Calculated properties

| Compound | System | Theory | Remark | Film energy relative to the polar orthorhombic phase (Pca2_1) film [meV per formula unit] |
|---|---|---|---|---|
| P21/c ZrO$_{2}$ | clamped to the polar phase's (011) plane at +1% biaxial strain, in its own lowest orientation | HSE06 on r2SCAN+rVV10 geometries | not checked against measurements | 55.5 |